Li-Sn compound Li3Sn2 in P2_1/m / r2SCAN / interband ε2 at 3 eV 12 / interband ε2 at 5 eV 5.3
Ba-Rh-Pd-In compound Ba6RhPdIn in P312 / r2SCAN / interband ε2 at 3 eV 6.2 / interband ε2 at 5 eV 2.8
barium strontium nickel germanide (BaSrNi4Ge2) in P-6m2 / r2SCAN / interband ε2 at 3 eV 6.6 / interband ε2 at 5 eV 5.0
La3OS2 in P-3m1 / r2SCAN / interband ε2 at 3 eV 2.7 / interband ε2 at 5 eV 2.4